amorphous InGaZnO4 generated with a cooling rate of 3 K/ps, Ga atom (bonded to 4 O; 2.38 Å from the defect) at interstitial H (charge -1; as H on metal; nearest metals Zn at 1.7 Å, In at 2.0 Å, Ga at 2.4 Å, Zn at 3.0 Å and Ga at 3.1 Å) by LAK on r2SCAN geometries (remark: such values missed their lab check; a learned potential made the glass; usually not the lowest form at this charge) → ⁷¹Ga NMR quadrupolar coupling parameter C_Q -20.1 MHz